{"formula": "LiLuZnN2", "sg": "P3m1", "xc": "G0W0@r²SCAN, before the exciton", "one-shot GW bandgap before subtracting the exciton binding energy [eV]": 2.88}